Q: What does GGA-PBEsol give for Sc3S2 [R-3m] (-1.2% uniaxial strain along [0001])?
A: The phonon contribution to the basal-plane electrical resistivity at room temperature is 111.8 μΩ-cm, the phonon-induced electrical resistivity in the c direction at room temperature is 69.26 μΩ-cm, the electron-phonon mass enhancement parameter λ is 0.402 and the electron mean free path λ (300 K) is 2.503 nm.

Q: What does HSE06 give for CdZn2In2O6 [R3m] (+3% biaxial strain in the (11-20) plane)?
A: The c-axis length is 44.47 angstrom, the mass density is 6.192 g/cm^3, the average distance from each atom to its closest neighbor is 2.059 angstrom, the minimum first-shell distance around O is 1.976 angstrom, the distance from oxygen to the furthest atom in its first coordination sphere is 2.233 angstrom and the lattice strain perpendicular to the (11$\bar{2}$0) planes is -2.917 %.

Q: What does r²SCAN give for orthorhombic AsGa$_2$P [Pmc2$_1$]?
A: The average volume per atom is 21.5 Å³ per atom.

Q: What does r²SCAN+rVV10 give for monoclinic AgBa$_3$Cu$_2$O$_6$ [C2/m]?
A: The E$_{form}$ is -1.81 eV/atom.

Q: What does rev-vdW-DF2 give for Mg2Pb3S5 [R-3m]?
A: The m$_h$* (harmonic average over directions) is 0.248 m₀.

Q: What does PET-OMat-S (machine-learned potential) give for tetragonal CuInPd$_2$ [I4/mmm]?
A: The B$_0$ is 135 GPa.

Q: What does EV93 give for NaLaRuH6 [F-43m] (+2.25% shear strain between [001] and [110])?
A: The computed smallest valence-to-conduction band gap at the same k-point is 2.776 eV.

Task: estimate the HSE12 result for Ta5Rh [P4/mmm] (-1% biaxial strain in the (001) plane).
Answer: DOS within ~0.2 eV of E$_F$ 0.559 states/eV per atom, E$_{strain}$ 2.957 meV per atom and direction-averaged in-plane stress σ$_{ip}$ (positive for tension) -2.958 GPa

Q: What does r²SCANh give for orthorhombic B$_3$P$_2$Sb [Imm2]?
A: The computed energy gap is 1.22 eV.

Task: estimate the r²SCAN+D4 result for SrCaO2 [P-4m2].
Answer: average volume per atom 19.5 Å³ per atom

Task: estimate the HSE06 result for cubic MgO$_2$ ((001)-plane biaxial strain: -4.5%).
Answer: mass density 3.523 g/cm^3, average distance from each atom to its closest neighbor 1.634 angstrom, minimum first-shell distance around O 1.449 angstrom, distance from oxygen to the furthest atom in its first coordination sphere 1.449 angstrom and lattice strain perpendicular to the (001) planes 3.072 %
As measured, unstrained MgO2 (Pa-3) has a density of 3.3 g/cm³.

Task: estimate the DSH result for tetragonal BGa$_3$P$_4$ [P$\bar{4}$m2] ((001)-plane biaxial strain: +0.75%).
Answer: computed smallest valence-to-conduction band gap at the same k-point 1.505 eV

Q: What does GGA-PBEsol give for NbAs [I41md] (+2.4% biaxial strain in the (100) plane)?
A: The E$_{strain}$ is 14.28 meV per atom and the direction-averaged in-plane stress σ$_{ip}$ (positive for tension) is 5.666 GPa.

Task: estimate the r²SCAN result for cubic MgS$_2$ [Pa$\bar{3}$] ((001)-plane biaxial strain: +1%).
Answer: computed smallest valence-to-conduction band gap at the same k-point 2.943 eV

Q: What does HSE12s give for monoclinic NbPt$_2$Ta [C2/m]?
A: The DOS within ~0.4 eV of E$_F$ is 0.632 states/eV per atom and the mixing energy relative to NbPt and TaPt in the Pmma structure is -8.853 meV per atom.

Q: What does SevenNet-l3i5 (machine-learned potential) give for tetragonal Cl$_6$Cs$_2$CuPd [I4/mmm] (remark: doubtful: the cell is unstable against strain in DFT)?
A: The B$_0$ is 15 GPa.

Task: estimate the LDA result for tetradymite-type Bi$_2$SeTe$_2$ [R$\bar{3}$m] (+5.4% shear deformation between [11$\bar{2}$0] and [1$\bar{1}$00]).
Answer: computed energy gap 0.00 eV
Measurements on Bi2SeTe2 (R-3m) find a band gap of 0.3 eV (n-type).

Q: What does GGA-PBEsol give for BaPt2Zn4 [I4/mmm]?
A: The E$_{form}$ is -0.38 eV/atom.

Task: estimate the GGA-PBEsol result for rhombohedral HgO$_6$Ti$_2$Zn [R3] (+1.2% [0001] uniaxial strain).
Answer: average volume per atom 11.2 Å³ per atom

Task: estimate the MACE-MPA-0 (machine-learned potential) result for BaAgO2 [Cmmm] (remark: without LO-TO splitting).
Answer: ω$_{max}$(Γ) 407 cm^-1

Task: estimate the r²SCAN result for cubic CoSn$_2$ [Fm$\bar{3}$m] ((001)-plane biaxial strain: -1%).
Answer: mass density 8.607 g/cm^3, average distance from each atom to its closest neighbor 2.648 angstrom, minimum first-shell distance around Sn 2.648 angstrom, distance from tin to the furthest atom in its first coordination sphere 2.648 angstrom and lattice strain perpendicular to the (001) planes 0.777 %

Task: estimate the MACE-MPA-0 (machine-learned potential) result for rhombohedral HgMgO$_2$ [R$\bar{3}$m].
Answer: single-crystal elastic constant C44 8.03 GPa and VRH Poisson's ratio 0.347

Q: What does r²SCAN give for rhombohedral Pb$_5$SSe$_2$Te$_2$ [R$\bar{3}$m]?
A: The E$_{form}$ is -0.60 eV/atom.

Q: What does GGA-PBEsol give for W2MoSi [P42/mmc]?
A: The average volume per atom is 14.6 Å³ per atom.

Q: What does HSE06 give for MgCd2Se3 [P-3m1]?
A: The computed energy gap is 1.03 eV.

Q: What does r²SCAN give for orthorhombic GaSiTi [Cmcm]?
A: The average volume per atom is 14.9 Å³ per atom.

Task: estimate the LDA result for monoclinic As$_2$Bi$_4$OSe$_3$ [Cm].
Answer: computed energy gap 0.18 eV

Task: estimate the DD-RSH-CAM result for triclinic Ge$_2$H$_3$KO$_5$ [P1].
Answer: computed energy gap 5.60 eV

Q: What does LDA give for rhombohedral Br$_6$CsW [R$\bar{3}$m] (remark: without LO-TO splitting)?
A: The ω$_{max}$(Γ) is 247 cm^-1.

Task: estimate the rVV10 result for WTlOBr4 [C2/m].
Answer: computed energy gap 0.00 eV

Q: What does optPBE-vdW give for HfLi [P4/nmm]?
A: The DOS within ~0.2 eV of E$_F$ is 0.579 states/eV per atom.

Task: estimate the GGA-PBEsol result for trigonal H$_2$SeSr$_2$ [P$\bar{3}$m1].
Answer: average electron effective mass 0.55 m₀